PdHg2Rb2Cl8 [C2/m] was studied in DFT (PBE), where its density equals 3.89 g/cm³, its energy above competing phases equals -7 meV/atom and its cohesive energy equals 2.40 eV/atom.
Within r2SCAN+U, FeMnF6 [C2] is found to have an energy of formation of -2.7 eV per atom.
CrPuH9 [P-6m2] was studied in r2SCAN meta-GGA, where its theoretical band gap equals 0.5 eV.
AuNa4Sb2 [R-3m] was studied in r2SCAN+rVV10, where its net moment equals 0.0 μB per atom.